DFT results

Crystal  Symmetry  Case  Functional  Remark  Substitution energy [eV]
Cs2PoI6  Fm-3m  tantalum substituting for polonium, 1/4 substitution  HSE06 hybrid DFT  doubtful: it includes the strain energy of another functional's geometry  -1.16
chalcopyrite ZnGeAs2  I-42d  Bi substituting for Ge, 1 in 8  DFT (PBEsol)  -  1.22
Cu2ZnGeTe4  I-42m  Zr substituting for Zn, 1 in 4  WC  doubtful: it includes the strain energy of another functional's geometry  -0.15
HInO2  P213  Pb substituting for In, 1 in 8  r²SCAN+rVV10  -  2.64
Ni2Mo3N  P4_132  oxygen substituting for nitrogen, 1/4 substitution  DFT-LDA  doubtful: it includes the strain energy of another functional's geometry  -0.54
InKP2S7  C2  silicon substituting for phosphorus, 1/6 substitution  DFT (PBEsol)  -  -0.19
CuRb4Si2O7  P-1  nitrogen substituting for oxygen (site 3 of 4), 1/14 substitution  DFT (PBEsol)  doubtful  5.48
Al4In3As4Sb3  Cm  magnesium substituting for aluminum (site 4 of 4), 1/12 substitution  HSE06 hybrid DFT  doubtful: the k-mesh, or the interpolation on it, may be too coarse  0.48
ordered Hf0.25Zr0.5Ti0.25Se2  P3m1  indium substituting for zirconium (site 1 of 2), 1/8 substitution  r²SCAN+D3(BJ)  -  3.99
Ti2WZr2C5  R3m  tantalum substituting for zirconium (site 1 of 2), 1/8 substitution  MACE-MPA-0 (machine-learned potential)  -  -0.22
ordered Mg0.5Zn0.5Sc2Ag  R-3m  lead substituting for magnesium, 1/4 substitution  DFT (PBEsol)  -  -1.05
Fe4TiMg  F-43m  zinc substituting for magnesium, 1/4 substitution  DFT-LDA  doubtful: it includes the strain energy of another functional's geometry  -0.22
ordered AlAs0.6Sb0.4  R3m  germanium substituting for arsenic (site 1 of 3), 1/21 substitution  HSE06 hybrid DFT  doubtful  1.88
GaS  R-3m  Hg substituting for Ga, 1 in 14  r²SCAN+rVV10  doubtful: it includes the strain energy of another functional's geometry  1.91
Y2Se2Te  Immm  phosphorus substituting for tellurium, 1/7 substitution  r²SCAN+D3(BJ)-ATM  -  1.84
Mo2S3Te  P-3m1  Br substituting for Te, 1 in 6  rev-vdW-DF2  -  0.08
Ni7Pt5  C2/m  copper substituting for nickel (site 2 of 3), 1/21 substitution  SevenNet-0 (machine-learned potential)  -  -0.18
Pt2B  P6_3/mmc  magnesium substituting for platinum, 1/16 substitution  DFT (PBEsol)  -  -1.16
ordered Ba0.5Ca0.5ZnGa  P-3m1  thallium substituting for gallium, 1/8 substitution  r²SCAN+rVV10+SOC  -  0.10
Ag3SiTe4  I-42m  iodine substituting for tellurium, 1/16 substitution  DFT (PBEsol)  -  -0.41
SnTe2  P63mc  Sb substituting for Te (site 1 of 2), 1 in 16  DFT-LDA  doubtful: it includes the strain energy of another functional's geometry  0.17
Sn2InAg  P4/mmm  lead substituting for silver, 1/9 substitution  HSE06 hybrid DFT  -  0.32
orthorhombic BeSiN2  Pna21  Sn substituting for Si, 1 in 8  PET-OMat-S (machine-learned potential)  -  4.42
BiSrO2Br  P2_1/m  antimony substituting for bismuth, 1/6 substitution  HSE06 hybrid DFT  -  -0.34
Rh5VMg2B2  P4/mbm  iron substituting for vanadium, 1/4 substitution  HSE06 hybrid DFT  -  -0.02
ordered PtSSe0.25Te0.75  Cm  phosphorus substituting for sulfur (site 1 of 3), 1/12 substitution  vdW-DF3-opt1  doubtful: it includes the strain energy of another functional's geometry  0.24
Ti8C5  R-3m  rhodium substituting for titanium (3-fold site), 1/16 substitution  MS1  doubtful: it includes the strain energy of another functional's geometry  1.09
YbNi2B2C  I4/mmm  Ge substituting for C, 1 in 5  r2SCAN meta-GGA  -  2.64
B2 TiRu  Pm-3m  As substituting for Ti, 1 in 16  PET-MAD-S 1.6 (machine-learned potential)  -  0.96
Zr5Pb3As  P63/mcm  Sb substituting for As, 1 in 4  PET-MAD-S 1.6 (machine-learned potential)  -  1.54
SnCa2Se4  Pbam  bromine substituting for selenium (next to 4 Ca and 1 Sn), 1/16 substitution  r²SCAN+SOC  doubtful: it includes the strain energy of another functional's geometry  -0.62
ordered PbSnSe0.5Te1.5  P1  antimony substituting for selenium, 1/4 substitution  HSE06 hybrid DFT  doubtful: it includes the strain energy of another functional's geometry  1.38